Calculated properties

CsCl-type ruthenium aluminide, neutral Ru-on-Al antisite defect, 32-atom cell by DFT (r2SCAN) → density of states within about 0.4 eV of the Fermi level 0.779 states/eV per atom
SnGeO₄ in Cmmm, (100) slab, 6.5 Å film by DFT (PBE) → electron affinity 7.3 eV
Si₃C, (112̄0) surface slab, about 8 Å thick, with Sn for the outermost Si by DFT (PBEsol) → density of states within about 0.2 eV of the Fermi level 0.269 states/eV per atom
Hf₃ZrC₄ in R3̄m, Mo dopant on a Hf site (site 2 of 2), 1 in 12 by DFT (PBE) → lattice constant a 3.282 Å, lattice constant c 32.16 Å, mean distance from the doped site to its 6 nearest neighbours 2.264 Å, change in volume per atom -1.360 %
CoSi₂ (cobalt disilicide), (110) surface slab, about 9 Å thick, with Ti for the outermost Si by DFT (r2SCAN) → density of states within about 0.2 eV of the Fermi level 0.434 states/eV per atom, spin polarisation near the Fermi level 3.55 %, largest spin moment on one atom 0.061 μB
Ti₂MoWSi₈ in C222 by optB88-vdW → volume 14 Å³ per atom
GaAlAs₂ in P4̄m2, Si dopant on an Al site, under +2% of biaxial strain in the (001) plane, 1 in 8 by DFT (PBE) → substitution energy 1.8 eV
Ga₅N₄As in Cm by DFT (PBE) → density of states within about 0.4 eV of the Fermi level 0.052 states/eV per atom